r2SCAN predicts that Rh5CuZn6 [Immm] has a plasma frequency of 5.13 eV, a rms Fermi velocity of 5.69 ×10⁵ m/s, a resistivity times mean free path of 12.2 ×10⁻¹⁶ Ω m², a lowest plasma frequency of 4.79 eV, a highest plasma frequency of 5.61 eV and a resistivity times mean free path along best axis of 10.7 ×10⁻¹⁶ Ω m². r2SCAN predicts that Y5ScIn6 [Immm] has a plasma frequency of 3.45 eV, a rms Fermi velocity of 4.92 ×10⁵ m/s, a resistivity times mean free path of 23.7 ×10⁻¹⁶ Ω m², a lowest plasma frequency of 3.36 eV, a highest plasma frequency of 3.59 eV and a resistivity times mean free path along best axis of 22.1 ×10⁻¹⁶ Ω m².